First-principles data

PET-OMat-S (machine-learned potential) run on rhombohedral Co2Cu2Pt (R3m) finished: lowest zone-centre optic mode frequency (negative when imaginary) = 58.67 cm⁻¹
PET-OMAD-S (machine-learned potential) run on monoclinic InB5P6 (Cm) finished: lowest zone-centre optic mode frequency (negative when imaginary) = 79.46 cm⁻¹
DFT-PBEsol run on orthorhombic HfGeO4 (Cmmm) finished: lowest zone-centre optic mode frequency (negative when imaginary) = 127.9 cm⁻¹
DFT-PBEsol run on marcasite-type OsSb2, under uniaxial strain of +1% in the [100] direction finished: lowest zone-centre optic mode frequency (negative when imaginary) = 92.03 cm⁻¹
DFT-PBE run on α-NaFeO2-type BiKS2 finished: lowest zone-centre optic mode frequency (negative when imaginary) = 64.12 cm⁻¹, average ε_∞ = 7.498, polarization-averaged long-wavelength refractive index = 2.738
DFT (LDA) run on cubic Sn3Y, with the lattice vectors of YPb3 finished: lowest zone-centre optic mode frequency (negative when imaginary) = 55.98 cm⁻¹
EAM (force field) run on CoPd3Fe2 (Amm2) finished: lowest zone-centre optic mode frequency (negative when imaginary) = 74.43 cm⁻¹
DFT-PBE run on tetragonal WHfSe8 (P422) finished: lowest zone-centre optic mode frequency (negative when imaginary) = 91.60 cm⁻¹
SCAN run on trigonal InBNP (P3m1) finished: lowest zone-centre optic mode frequency (negative when imaginary) = 94.91 cm⁻¹
DFT (LDA) run on H2CdO2 (P-3m1), -1.6% biaxial strain in the (0001) plane finished: lowest zone-centre optic mode frequency (negative when imaginary) = 254.4 cm⁻¹
PET-MAD-S 1.6 (machine-learned potential) run on orthorhombic GaInAsSb (Pmm2), ε_biax = -1.2% in the (001) plane finished: lowest zone-centre optic mode frequency (negative when imaginary) = 56.38 cm⁻¹
DFT-PBE run on trigonal SnO2 (P3121) finished: lowest zone-centre optic mode frequency (negative when imaginary) = 94.33 cm⁻¹, average ε_∞ = 3.655, polarization-averaged long-wavelength refractive index = 1.912 [measured: SnO2 (rutile, P42/mnm): electronic permittivity 3.9, refractive index 2 (approximate)]
rVV10 run on rhombohedral B6N5P (R32) finished: lowest zone-centre optic mode frequency (negative when imaginary) = -221.7 cm⁻¹
MACE-MPA-0 (machine-learned potential) run on Tl2AuInCl6 (P-3m1) finished: lowest zone-centre optic mode frequency (negative when imaginary) = -73.10 cm⁻¹
DFT-PBEsol run on tetragonal InBP2 (P-4m2) finished: lowest zone-centre optic mode frequency (negative when imaginary) = 114.8 cm⁻¹
DFT-PBEsol run on CuAu-ordered GaAlN2, ε_biax = +2% in the (001) plane finished: lowest zone-centre optic mode frequency (negative when imaginary) = 256.8 cm⁻¹
GFN1-xTB (tight binding) run on GeC, ultrathin sheet, uniaxial strain ε_xx = +0.8%, x ∥ shortest lattice vector finished: lowest zone-centre optic mode frequency (negative when imaginary) = 226.5 cm⁻¹
DFT-PBEsol run on MgZnO2 (Cmmm) finished: lowest zone-centre optic mode frequency (negative when imaginary) = 62.85 cm⁻¹, average ε_∞ = 3.611, polarization-averaged long-wavelength refractive index = 1.900
DFT (LDA) run on hexagonal MoSSe (P63mc) finished: lowest zone-centre optic mode frequency (negative when imaginary) = 32.53 cm⁻¹
DFT-PBEsol run on SnSi3O8 (P3) finished: lowest zone-centre optic mode frequency (negative when imaginary) = -60.06 cm⁻¹
DFT-PBEsol run on trigonal Ga2PAs (P3m1), at 4.5 GPa finished: lowest zone-centre optic mode frequency (negative when imaginary) = 56.66 cm⁻¹
BLYP run on cubic RuAl2 (Fm-3m), with the lattice vectors of Al2Cu finished: lowest zone-centre optic mode frequency (negative when imaginary) = 242.3 cm⁻¹
DFT-PBE run on rhombohedral Al5P3As2 (R3m), under uniaxial strain of +2% in the [0001] direction finished: lowest zone-centre optic mode frequency (negative when imaginary) = 60.94 cm⁻¹
DFT-PBE run on tetragonal WSi2 (I4/mmm), -1.5% biaxial strain in the (100) plane finished: lowest zone-centre optic mode frequency (negative when imaginary) = 261.0 cm⁻¹
EAM (force field) run on orthorhombic W4Ta (Fmmm) finished: lowest zone-centre optic mode frequency (negative when imaginary) = 69.21 cm⁻¹
DFT-PBEsol run on wurtzite AlN (P63mc) finished: lowest zone-centre optic mode frequency (negative when imaginary) = 235.0 cm⁻¹, average ε_∞ = 4.573 [measured: electronic permittivity 4.6]
DFT-r2SCAN run on pyrochlore Ti2La2O7 (Fd-3m), ε_biax = +2% in the (001) plane finished: lowest zone-centre optic mode frequency (negative when imaginary) = -176.8 cm⁻¹
DFT-r2SCAN run on orthorhombic MoW2 (Fmmm) finished: lowest zone-centre optic mode frequency (negative when imaginary) = 121.8 cm⁻¹
DFT-PBE run on GaP, ultrathin sheet finished: lowest zone-centre optic mode frequency (negative when imaginary) = -92.21 cm⁻¹
DFT-PBE run on ZrSnSe4, sheet, +1.5% biaxial strain in its plane finished: lowest zone-centre optic mode frequency (negative when imaginary) = 14.65 cm⁻¹
MACE-MPA-0 (machine-learned potential) run on trigonal WNb4Ta3C4 (P3m1) finished: lowest zone-centre optic mode frequency (negative when imaginary) = 39.99 cm⁻¹
DFT-PBEsol run on monoclinic AlGaIn2N4 (Cm) finished: lowest zone-centre optic mode frequency (negative when imaginary) = 91.60 cm⁻¹